| Crystal | Space group | observed | Theory | Shear elastic modulus [GPa] | Elastic modulus (E) [GPa] | Poisson's ratio (μ) | Volumetric mass density [g/cm3] | Bulk modulus −V(∂P/∂V) [GPa] | Universal anisotropy factor A_U |
|---|---|---|---|---|---|---|---|---|---|
| ErNiC2 | Amm2 | - | DFT (r2SCAN) | 109 | 271 | 0.24 | 8.86 | 166 | 0.41 |
| Y-Pd-Sn compound Y4PdSn3 | Pmm2, #25 | - | DFT (r2SCAN) | 34.5 | 89.4 | 0.29 | 6.41 | 72.4 | 0.99 |
| anti-CdI2-type Ti2O | P-3m1 | density = 5 g/cm³ (hexagonal, X-ray density) | DFT (r2SCAN) | 121 | 301 | 0.25 | 5.11 | 198 | 0.49 |
| La6SnAs2Te3 | C2/m | - | r2SCAN+rVV10 | 34.2 | 86.4 | 0.26 | 6.29 | 61.1 | 1.7 |
| palladium indium antimonide Pd5InSb | P4/mmm, #123 | - | DFT (r2SCAN) | 50.9 | 137 | 0.35 | 10.6 | 149 | 0.85 |
| La-Ti-Bi compound La3TiBi5 | P63/mcm, #193 | - | r2SCAN+rVV10 | 32.1 | 81.6 | 0.27 | 9.43 | 59.8 | 0.09 |
| Ag2MnGeSe4 | Pmn21, #31 | - | r2SCAN+rVV10 | 12.5 | 34.7 | 0.39 | 5.48 | 50.3 | 0.43 |
| yttrium nickel boride YNi3B2 | P6/mmm, #191 | - | DFT (r2SCAN) | 96.0 | 249 | 0.29 | 7.19 | 201 | 0.28 |
| C8H4MnO4 | P2/c, #13 | - | r2SCAN+rVV10 | 13.0 | 32.5 | 0.25 | 2.11 | 18.3 | 4.0 |
| zinc iron chromium oxide Zn2Fe3CrO8 | R-3m, #166 | - | r2SCAN+U | 75.6 | 200 | 0.32 | 5.33 | 188 | 0.34 |
| Nb-Be compound NbBe2 | Fd-3m, #227 | density = 5.279 g/cm³ (X-ray density) | DFT (r2SCAN) | 110 | 268 | 0.22 | 5.29 | 159 | 0.00 |
| lanthanum yttrium telluride LaYTe3 | Cmcm, #63 | - | r2SCAN+rVV10 | 22.0 | 58.0 | 0.32 | 6.03 | 52.6 | 0.96 |
| barium hafnium nitride Ba5Hf2N6 | P-1, #2 | - | DFT (r2SCAN) | 28.1 | 73.3 | 0.30 | 6.68 | 61.9 | 0.53 |
| Sc-Pt-Ag-Au compound Sc4Pt2AgAu | R-3m, #166 | - | DFT (r2SCAN) | 36.6 | 100 | 0.37 | 9.78 | 125 | 0.12 |
| magnesium aluminum sulfide MgAl2S4 | R-3m, #166 | - | r2SCAN+rVV10 | 23.8 | 60.3 | 0.27 | 2.39 | 37.8 | 1.9 |
| InSb3Se6 | P21/m, #11 | - | r2SCAN+rVV10 | 16.8 | 41.8 | 0.24 | 5.75 | 25.3 | 1.1 |